Simulation summary

[r2SCAN+rVV10 with HSE06 band edges] Ba4SeS3 (Cmmm, no. 65), H_{i} defect: transition level (−/+) above E_v = 1.93 eV, transition level (−/+) below E_c = 1.06 eV
[DD-RSH-CAM] Sr2TaN3 (C2/c), N vacancy, site 8f at 0.17 0.34 0.37 (remark: further charges may be stable): acceptor level (−/0) above E_v = 3.53 eV, acceptor level (−/0) below E_c = 0.47 eV
[r²SCAN] 4H-carborundum, C_{i}–Ge_{Si}: double donor level (+/2+) above E_v = 0.70 eV, donor level (0/+) above E_v = 1.25 eV, acceptor level (−/0) above E_v = 2.08 eV, double acceptor level (2−/−) above E_v = 2.42 eV
[DD-RSH-CAM] SrSnO3 (Cmcm), interstitial H: donor level (0/+) above E_v = 5.43 eV, donor level (0/+) below E_c = 0.03 eV